## 6.25 cat.% Y + 3.12 cat.% Ge co-doped tetragonal Hf0.5Zr0.5O2 (P42/nmc) with compensating O vacancies on 1.56% of O sites, stress-free, one quasi-random Zr15Hf14Y2GeO63 cell
HSE06 results
remark: not checked against measurements
shortest pseudocubic lattice parameter: 5.086 Å
length of the middle pseudocubic axis: 5.086 Å
longest cell edge in the pseudocubic setting: 5.164 Å